First-principles data

PBE0-D3(BJ)/SMD//B3LYP-D4 predicts that the aqueous Si(OH)2F-OSi(OH)3 + H3PO4 reaction (Si–O cleavage, SiO2 cluster model) (4 additional explicit H₂O, etchant at 1 mol L⁻¹, associative reaction path) (remark: this method missed its lab check) has a Gibbs energy change ΔG for forming the prereaction complex from the separated reactants at 25 °C of -0.8 kJ/mol, a first transition-state free energy with respect to infinitely separated reactants (silicon–oxygen bond formation and hydrogen transfer, 25 °C) of 28.8 kJ/mol, a free energy of intermediate 1 (adduct) at 25 °C with respect to the separated reactants of 19.1 kJ/mol, a Gibbs energy ΔG of transition state 2 (transfer of hydrogen) relative to the infinitely separated reactants at 25 °C of 51.2 kJ/mol, a G_rel of intermediate 2 (adduct, 25 °C, reference: reactants at infinite separation) of 54.0 kJ/mol and a Gibbs free energy of TS3 (Si-O bond cleavage) relative to the separated reactants at 25 °C of 55.3 kJ/mol.
r2SCAN predicts that a Zn atom (bonded to 4 O; 2.14 Å from the defect) at an O vacancy (charge 0; the missing O was bonded to 2 Ga and 1 Zn; nearest metals Ga at 1.4 Å, Ga at 1.7 Å, Zn at 2.1 Å, Ga at 3.5 Å and Ga at 3.8 Å) in amorphous Ga-Zn mixed oxide with a molar Ga-to-Zn ratio of 2:1 (remark: such values missed their lab check; a learned potential made the glass) has a QCC C_Q for Zn-67 of 33.7 MHz and an EFG tensor asymmetry of 0.48.
optB88-vdW//rev-vdW-DF2 predicts that CH3CH2OH(ads) → CH3CHOH(ads) + H(ads) on acetylacetonate-covered Mo(110) (2.3 ligands/nm²) (1.75 nm² cell, acac: acetylacetonate) (remark: the same calculation in rev-vdW-DF2 missed its lab check on clean surfaces' barriers; the layer has a lower arrangement that the search missed) has an activation energy from the adsorbed reactant of 1.15 eV and a reverse activation barrier from the separately adsorbed products of 0.88 eV.
PBEsol ΔSCF on r2SCAN+rVV10 geometries predicts that a C atom (bonded to 3 H and C) of intact adsorbed EtNH2 on amorphous Al2O3 bearing 7.2 OH groups per square nanometer (at a coverage of 0.90/nm²) (remark: not checked against measurements; one small patch, and a learned potential made the glass; the surface is metastable, as it has a lower form) has a core-level C 1s binding-energy shift (relative to C bonded to 3 H and C in gaseous EtNH2) of 0.37 eV.
DD-PBE0 on HSE06 geometries predicts that a defect pair of a vanadium-for-silicon substitution and a phosphorus-for-carbon substitution in 4H-SiC (4H polytype, charge 0, spin 1, on the quasi-cubic site of C and the quasi-cubic site of Si, about C3v symmetry, nucleus: Si with 4 C at 1.84 to 1.90 Å, 3.17 Å from the atom with the most spin, mean of 6 alike) has a Voronoi atomic spin population ρ of 0.006 electrons.
HSE06-D3(BJ)//r2SCAN+rVV10 predicts that the reaction O-H* + Si2H6 → O-SiH3* + SiH4 (first ligand exchange) on monoclinic HfO2(-111) bearing 2.3 terminal OH and 2.3 bridging OH per nm² (hydroxylated) (cell area 1.31 nm²) has a theoretical gap between the highest occupied and lowest unoccupied levels of the unreacted thin slab (surface states included) of 5.93 eV, a pre-reaction HOMO level of the slab relative to E_vac of -7.75 eV, an E_LUMO of the slab vs. vacuum (before the step) of -1.82 eV, a theoretical E_gap (thin slab, incl. surface states, after reaction, any gas product removed) of 5.92 eV, an E_HOMO − E_vac of the slab after the reaction step with any gaseous product removed of -7.86 eV and a lowest unoccupied orbital energy of the slab on the vacuum scale after the step, once any gaseous product has left of -1.94 eV.
spin-polarized r2SCAN+rVV10 on geometries relaxed without spin predicts that an orthorhombic (Pca2_1) HfO2(001) ferroelectric capacitor with Ti-terminated TiN(111) electrodes at zero bias (8 cation planes thick, rock-salt TiN strained to fit the film, abrupt single-domain model, polarization counted from cubic fluorite, with 1/2 O added and 1/2 H added for each outermost cation at its top interface, polarized toward the top interface) (remark: not checked against measurements; includes any change in the interface's reconstruction) has a hydroxylation energy of the stoichiometric interface relative to O2 and H2 at 0 K, uncorrected of -6.62 eV per OH added.
r2SCAN-D4/SMD//B3LYP-D4 predicts that Ga–N bond cleavage in Ga(OH)F(H2O)-NHGa(OH)2(H2O) (a cluster model of GaN) by F⁻ in aqueous solution (with 3 extra explicit water molecules and 1 M etchant, route where the new group first attaches to the metal) (remark: this method missed its lab check; includes the metal's uptake of water; the metal may hold too few waters; forms with a further bridge, which can be much lower, were left out) has a Gibbs energy change ΔG for forming the prereaction complex from the separated reactants at 25 °C of -4.4 kJ/mol, a first transition-state free energy referenced to the reactants at infinite separation (gallium–fluorine bond formation, 25 °C) of 7.6 kJ/mol, a Gibbs free energy of the intermediate (bond intact, new non-water ligand on the metal) relative to the separated reactants at 25 °C of -16.8 kJ/mol, a ΔG of TS2 vs. separated reactants (Ga–N cleavage, 25 °C) of 34.7 kJ/mol and a G(product complex) − G(separated reactants) at 25 °C of -33.8 kJ/mol.